Compound & Space group & Case & Method & CBM depth below vacuum [eV] \\
\hline
In4O3Te3 & Cm & (010) surface, 4.2 Å film & DFT (LDA) & 4.18 \\